First-principles data

## monoclinic ZnSiO3(110)/rhombohedral AgScO2(11-20)
r2SCAN+rVV10 results
W_sep: 1.50 J/m2
closest atomic contact across the interface: 1.96 Å
interface dipole barrier: 1.27 eV

## vertical YOI/In2Se3-oct heterostructure of monolayers
r2SCAN+rVV10 with HSE06 band edges results
remark: this method failed a lab check: barrier for holes
valence band offset ΔE_v (positive if lower in the top layer): -0.0137 eV

## HfB2 contact to BAs(001)
DFT (r2SCAN) results
areal energy density of the interface: 2.62 J/m2

## InSb/CdTe interface on a (110) InSb substrate
HSE06 + SOC results
valence band offset ΔE_v (positive if lower in the second layer): 0.708 eV
theoretical energy gap of the first layer: 0.0771 eV
theoretical energy gap of the second layer: 1.27 eV
experiment: the interface of InSb with CdTe: valence band offset = 0.87 eV (InSb's edge is the higher)

## cubic SiGe(110) covered by cubic SrHg(110), fit 2
r2SCAN+rVV10 with HSE06 band edges results
remark: this method failed a lab check: a barrier's change between two metals on one substrate
Schottky barrier to the conduction band: 0.915 eV
Schottky barrier to the valence band: 0.0937 eV

## tetragonal WSi2(001)/orthorhombic YGe(010), fit 3
r2SCAN+rVV10 results
W_sep: 2.48 J/m2
closest atomic contact across the interface: 2.35 Å
junction contact potential: 0.203 eV

## fcc Au(111)/cubic Ge(111), fit 3
r2SCAN+rVV10 results
closest atomic contact across the interface: 2.44 Å
interface dipole barrier: 0.198 eV

## hexagonal BN(0001) with an orthorhombic GdAlO3(110) overlayer
r2SCAN+rVV10 with HSE06 band edges results
remark: 4f levels left out
valence band offset ΔE_v (positive if lower in the substrate): 0.213 eV
conduction band offset ΔE_c (positive if lower in the substrate): 1.53 eV